With r2SCAN, we obtain for rhombohedral Ba3Al2(HPO3)6 (space group R-3) a mean Bader atomic volume of barium of 23.8 Å3, a mean Bader atomic volume of aluminum of 3.2 Å3, a mean Bader atomic volume of hydrogen of 10.0 Å3, a mean Bader atomic volume of phosphorus of 3.5 Å3 and a mean Bader atomic volume of oxygen of 15.2 Å3.